Calculated properties

hexagonal GaN (space group P6$_3$/mmc, No. 194), relaxed from P63/mmc; PBE (remark: doubtful); average high-frequency dielectric constant 6.670 [expt.: GaN (P63mc): electronic permittivity 5.47 (from refractive index squared)]